clean copper (111) surface, ordered monolayer of the phosphonic acid C12H27O3P (R-PO(OH)2 → RPO3H* + ½ H2, R = dodecyl), molecules packed at 5.21 per nm², 2 to a cell
functional: r2SCAN+rVV10 on rev-vdW-DF2 geometries
remark: not checked against measurements
reaction energy per molecule (from the uncoated surface and the gas, negative if favourable): -2.57 eV
work function of the uncoated surface: 4.95 eV

bare α-Al2O3(0001), ordered monolayer of the phosphonic acid C10H6F17O3P (R-PO(OH)2 → RPO3H* + H*, R = 1H,1H,2H,2H-perfluorodecyl, H* on a surface anion), 3.41 molecules per nm², 2 per cell
functional: BEEF-vdW on rev-vdW-DF2 geometries
remark: not checked against measurements; protons moved, so the layer isn't quite the equation's product; includes a rearrangement of the surface
reaction energy per molecule (from the uncoated surface and the gas, negative if favourable): -3.73 eV